DFT results

| Formula | Space group | Theory | Mean density of states in a window of roughly ±0.2 eV centred on E_F [states/eV per atom] |
|---|---|---|---|
| AuLiTe | F-43m, no. 216 | WC | 0.062 |